LAK on r2SCAN geometries gives ZnSe:N (F-43m, N_N = 3.4×10²⁰ cm⁻³, 1.56% of Se sites) (periodic dopants in the neutral charge state, lattice vectors of the r2SCAN-relaxed undoped host, spin-orbit effects omitted) (remark: not checked against measurements) a free-hole count per dopant of 1. TASK on r2SCAN geometries predicts that InAlP2 (P-4m2) with Be on 12.5% of the Al sites (1.4×10²¹ cm⁻³) (ordered alloy, periodic array of neutral dopants, at the undoped r2SCAN lattice, no spin-orbit coupling) (remark: not checked against measurements) has a free-hole count per dopant of 1. r2SCAN predicts that Be-doped cubic BN (F-43m) with 3.12% of the B sites substituted (2.7×10²¹ cm⁻³) (periodic dopants in the neutral charge state, lattice vectors of the r2SCAN-relaxed undoped host, spin-orbit effects omitted) (remark: not checked against measurements) has a free-hole count per dopant of 1. TASK on r2SCAN geometries predicts that AlP:Mg (F-43m, N_Mg = 7.6×10²⁰ cm⁻³, 3.12% of Al sites) (periodic dopants in the neutral charge state, lattice vectors of the r2SCAN-relaxed undoped host, spin-orbit effects omitted) (remark: not checked against measurements) has a free-hole count per dopant of 1. LAK on r2SCAN geometries gives GaAs:Mn (F-43m, N_Mn = 6.9×10²⁰ cm⁻³, 3.12% of Ga sites) (periodically repeated neutral impurity with -43m point symmetry, at the pure host's r2SCAN lattice constants, SOC not included) (remark: not checked against measurements; one dopant per cell can't show mixed charge states) a free-hole count per dopant of 1. TASK on r2SCAN geometries gives GaSb (F-43m) with Cd on 3.12% of the Ga sites (5.5×10²⁰ cm⁻³) (periodic array of neutral dopants, at the undoped r2SCAN+rVV10 lattice, no spin-orbit coupling) (remark: not checked against measurements) a free-hole count per dopant of 1. r2SCAN predicts that the P-4m2 phase of GaAlAs2 with zinc substituted for 3.12% of its aluminum atoms (3.4×10²⁰ dopants per cm³) (ordered alloy, neutral dopants in a periodic supercell, undoped r2SCAN lattice parameters, without SOC) (remark: not checked against measurements) has a free-hole count per dopant of 1. TASK on r2SCAN geometries gives GaP:Mg (F-43m, N_Mg = 3.9×10²⁰ cm⁻³, 1.56% of Ga sites) (periodic dopants in the neutral charge state, lattice vectors of the r2SCAN-relaxed undoped host, spin-orbit effects omitted) (remark: not checked against measurements) a free-hole count per dopant of 1. HSE06 on r2SCAN geometries gives GaP:Zn (F-43m, N_Zn = 7.7×10²⁰ cm⁻³, 3.12% of Ga sites) (periodic dopants in the neutral charge state, lattice vectors of the r2SCAN-relaxed undoped host, spin-orbit effects omitted) (remark: not checked against measurements) a free-hole count per dopant of 1 and a calculated energy gap of the pure host crystal of 2.262 eV. TASK on r2SCAN geometries predicts that AlAs (F-43m) with Si on 3.12% of the As sites (6.8×10²⁰ cm⁻³) (periodic array of neutral dopants, at the undoped r2SCAN lattice, no spin-orbit coupling) (remark: not checked against measurements) has a free-hole count per dopant of 1. r2SCAN predicts that the P-4m2 phase of GaAlAs2 with magnesium substituted for 6.25% of its gallium atoms (6.8×10²⁰ dopants per cm³) (ordered alloy, neutral dopants in a periodic supercell, undoped r2SCAN lattice parameters, without SOC) (remark: not checked against measurements) has a free-hole count per dopant of 1. r2SCAN gives bulk InAs (F-43m) in which Sn substitutes for 6.25% of the As (N_Sn = 1.1×10²¹ cm⁻³) (periodic dopant array, charge state q = 0, cell fixed to the undoped r2SCAN+rVV10 lattice, no SOC) (remark: not checked against measurements) a free-hole count per dopant of 1. LAK on r2SCAN geometries gives bulk GaSb (F-43m) in which Be substitutes for 6.25% of the Ga (N_Be = 1.1×10²¹ cm⁻³) (periodic dopant array, charge state q = 0, cell fixed to the undoped r2SCAN+rVV10 lattice, no SOC) (remark: not checked against measurements) a free-hole count per dopant of 1. LAK on r2SCAN geometries gives bulk AlAs (F-43m) in which Cd substitutes for 6.25% of the Al (N_Cd = 1.4×10²¹ cm⁻³) (periodic dopants in the neutral charge state, lattice vectors of the r2SCAN-relaxed undoped host, spin-orbit effects omitted) (remark: not checked against measurements) a free-hole count per dopant of 1. LAK on r2SCAN geometries predicts that InSb:Be (F-43m, N_Be = 9.0×10²⁰ cm⁻³, 6.25% of In sites) (periodic dopant array, charge state q = 0, cell fixed to the undoped r2SCAN+rVV10 lattice, no SOC) (remark: not checked against measurements) has a free-hole count per dopant of 1. TASK on r2SCAN geometries gives InAlP2 (P-4m2) with Be on 6.25% of the Al sites (6.8×10²⁰ cm⁻³) (ordered alloy, periodic array of neutral dopants, at the undoped r2SCAN lattice, no spin-orbit coupling) (remark: not checked against measurements) a free-hole count per dopant of 1.